compound  case  functional  remark  result
(110)-oriented GaAs with 1.5 × 10¹⁴ chlorine atoms/cm² added to its bare surface  recoil ejection of Cl from the surface, kick along the outward normal to the Cl atom, which has 1 Cl-Ga bond to the surface and is outermost, 1.35 nm² cell at 0 K  HSE06 on r2SCAN geometries  not checked against measurements  unrelaxed removal energy of neutral Cl (all atoms fixed) 4.07 eV
GaN(10-10), with one F on each top Ga and one H on each top N  recoil ejection of NH from the surface, kick along the outward normal to the group NH as a whole, which has 3 N-Ga bonds to the surface and whose N lies 1.60 Å below the highest atom, 0.99 nm² cell at 0 K  HSE06 on r2SCAN geometries  not checked against measurements  unrelaxed removal energy of neutral NH (all atoms fixed) 6.67 eV
hydroxylated monoclinic HfO2(-111), with 2.3 terminal OH and 2.3 bridging OH per nm², then modified (OH replaced by Br: 0.8 per nm²)  recoil ejection of Hf from the surface, kick along the outward normal to the Hf atom, which has 6 Hf-O and 1 Hf-Br bonds to the surface and lies 2.12 Å below the highest atom, 1.31 nm² cell at 0 K  DFT (r2SCAN)  not checked against measurements  unrelaxed removal energy of neutral Hf (all atoms fixed) 24.80 eV
bare Al(100) surface  recoil ejection of Al from the surface, kick along the outward normal to the Al atom, which has 12 Al-Al bonds to the surface and lies 2.03 Å below the highest atom, 1.27 nm² cell at 0 K  r2SCAN+rVV10 on r2SCAN geometries  the same calculation in r2SCAN missed its lab check on differences between elements' cohesive energies; not converged with the k-mesh  unrelaxed removal energy of neutral Al (all atoms fixed) 5.04 eV
α-cristobalite SiO2(101) surface with 4.9 Cl atoms per nm²  recoil ejection of Si from the surface, kick along the outward normal to the Si atom, which has 4 Si-O bonds to the surface and lies 3.37 Å below the highest atom, 1.63 nm² cell at 0 K  DFT (r2SCAN)  not checked against measurements  unrelaxed removal energy of neutral Si (all atoms fixed) 21.48 eV
F/Ru(0001) at a coverage of 4.0 atoms/nm²  recoil ejection of F from the surface, kick along the outward normal to the F atom, which has 3 F-Ru bonds to the surface and lies 0.01 Å below the highest atom, 0.76 nm² cell at 0 K  r2SCAN+rVV10 on r2SCAN geometries  the same calculation in r2SCAN missed its lab check on differences between elements' cohesive energies  unrelaxed removal energy of neutral F (all atoms fixed) 4.23 eV
H/Si0.5Ge0.5(100)-(2×1) (1 H per dimer atom) + HF (2.4 nm⁻²)  recoil ejection of F from the surface, kick along the outward normal to the F atom, which has 1 F-Si bond to the surface and is outermost, 1.22 nm² cell at 0 K  DFT (r2SCAN)  not checked against measurements  unrelaxed removal energy of neutral F (all atoms fixed) 6.70 eV
fluorinated rutile SnO2(110), with 4.7 terminal F and 4.7 bridging F per nm²  recoil ejection of O from the surface, kick along the outward normal to the O atom, which has 3 O-Sn bonds to the surface and lies 2.02 Å below the highest atom, 1.29 nm² cell at 0 K  PBEsol on r2SCAN geometries  not checked against measurements  unrelaxed removal energy of neutral O (all atoms fixed) 7.12 eV
β polymorph of Si3N4 with 4.5 NH2 and 4.5 NH per nm² on its (10-10) facet  recoil ejection of N from the surface, kick along the outward normal to the N atom, which has 3 N-Si bonds to the surface and lies 2.70 Å below the highest atom, 1.32 nm² cell at 0 K  DFT (r2SCAN)  not checked against measurements  unrelaxed removal energy of neutral N (all atoms fixed) 11.14 eV
(110)-oriented Si slab with one Si-H bond per top atom, to which 2.4 HCl per nm² is then added  recoil ejection of Cl from the surface, kick along the outward normal to the Cl atom, which has 1 Cl-Si bond to the surface and lies 1.01 Å below the highest atom, 1.25 nm² cell at 0 K  r2SCAN+rVV10 on r2SCAN geometries  the same calculation in r2SCAN missed its lab check on differences between elements' cohesive energies  unrelaxed removal energy of neutral Cl (all atoms fixed) 4.65 eV
unsupported ML h-BN  recoil ejection of B from the surface, kick along the outward normal to the B atom, which has 3 B-N bonds to the surface and is outermost, 4.06 nm² cell at 0 K  HSE06 on r2SCAN geometries  not checked against measurements  unrelaxed removal energy of neutral B (all atoms fixed) 17.37 eV
initially clean Ge(100)-p(2×2) (asymmetric dimers) with 3.1 Cl/nm² added  recoil ejection of GeCl from the surface, kick along the outward normal to the group GeCl as a whole, which has 3 Ge-Ge bonds to the surface and whose Ge lies 2.03 Å below the highest atom, 1.28 nm² cell at 0 K  RPBE on r2SCAN geometries  the same calculation in r2SCAN missed its lab check on differences between elements' cohesive energies  unrelaxed removal energy of neutral GeCl (all atoms fixed) 3.65 eV
AlN(10-10) with one OH on each top Al and one H on each top N  recoil ejection of Al from the surface, kick along the outward normal to the Al atom, which has 4 Al-N bonds to the surface and lies 3.09 Å below the highest atom, 0.93 nm² cell at 0 K  DFT (r2SCAN)  not checked against measurements  unrelaxed removal energy of neutral Al (all atoms fixed) 13.92 eV
Pt(111), with a quarter layer of O in fcc hollows (2×2)  recoil ejection of O from the surface, kick along the outward normal to the O atom, which has 3 O-Pt bonds to the surface and is outermost, 1.07 nm² cell at 0 K  DFT (r2SCAN)  this method missed its lab check on differences between elements' cohesive energies  unrelaxed removal energy of neutral O (all atoms fixed) 4.28 eV
initially bare MgO(100), then modified (O replaced by 2 F: 0.7 per nm²)  recoil ejection of F from the surface, kick along the outward normal to the F atom, which has 2 F-Mg bonds to the surface and is outermost, 1.41 nm² cell at 0 K  r2SCAN+rVV10 on r2SCAN geometries  not checked against measurements  unrelaxed removal energy of neutral F (all atoms fixed) 6.93 eV
bare zinc-blende ZnS(110)  recoil ejection of Zn from the surface, kick along the outward normal to the Zn atom, which has 3 Zn-S bonds to the surface and lies 0.56 Å below the highest atom, 1.22 nm² cell at 0 K  DFT (r2SCAN)  not checked against measurements  unrelaxed removal energy of neutral Zn (all atoms fixed) 5.37 eV
TiN(111), with a full layer of O in the places of the next N  recoil ejection of N from the surface, kick along the outward normal to the N atom, which has 6 N-Ti bonds to the surface and lies 2.18 Å below the highest atom, 0.93 nm² cell at 0 K  DFT (r2SCAN)  not checked against measurements  unrelaxed removal energy of neutral N (all atoms fixed) 8.16 eV